Zn₄ZrP₂Sb₂ [P4/mmm] by MACE-MPA-0 (machine-learned potential) -> E_f -0.19 eV atom⁻¹
Pb2SnTiO6 [P4/mmm] by PBE -> E_f -1.77 eV atom⁻¹
As2SiMoO8 [Pm] by rev-vdW-DF2 -> E_f -1.80 eV atom⁻¹
BiSbSe3 [Immm] by MS2 (remark: doubtful: it includes the strain energy of another functional's geometry) -> E_f -0.03 eV atom⁻¹
cesium rubidium chloride (Cs₃RbCl₄) [Cmmm] by LDA (remark: doubtful: it includes the strain energy of another functional's geometry) -> E_f -2.11 eV atom⁻¹
sinoite (Si₂N₂O) by PBEsol -> E_f -1.77 eV atom⁻¹; vs observed: formation enthalpy -887.5 kJ/mol (sinoite, 298.15 K)
rutile MoO2 [P42/mnm] by PBE -> E_f -1.91 eV atom⁻¹; vs observed: formation enthalpy -130 kcal/mol (tetragonal, TiO2 type, 298 K)
Pb₂SbTaO₆ [P4/mmm] by MACE-MPA-0 (machine-learned potential) -> E_f -1.78 eV atom⁻¹
Ag₂Au₂TeSe [Amm2] by PW91 (remark: doubtful: it relaxed to a cell whose proportions differ from the given one's by over 8%) -> E_f 0.11 eV atom⁻¹
B2NAs [P-3m1] by rev-vdW-DF2 -> E_f 1.25 eV atom⁻¹
intermetallic CoAg [P6̄m2] by r2SCAN (remark: doubtful: it includes the strain energy of another functional's geometry) -> E_f 0.41 eV atom⁻¹
TaSiC₂ [R3m] by PET-MAD-S 1.6 (machine-learned potential) -> E_f -0.06 eV atom⁻¹